Computed values

When an Al_Ge center in Pd2LaGe2 in Fmmm (under +1.6% of biaxial strain in the (110) plane (on the ordered crystal's own axes), 10% Al) is calculated with PBE, the cell parameter a is 6.131 Å, the length of lattice vector b is 6.339 Å, the unit cell dimension c is 10.36 Å, the avg. dopant–NN distance (5 neighbors) is 2.537 Å and the ΔV_atom/V_atom is 0.122 %. When B5N2P2As in Cm is calculated with PBE, the cell parameter a is 15.56 Å, the length of lattice vector b is 3.012 Å and the unit cell dimension c is 4.267 Å.